DFT results

crystal, method, remark, "Mg interstitial/interstitialcy migration energy, [310] direction [eV]", "Mg interstitial/interstitialcy migration energy, [-130] direction [eV]"
Mg diffusion along the Σ5 (001) twist grain boundary in fcc Cu, r2SCAN, this method missed its lab check, 0.87, 0.87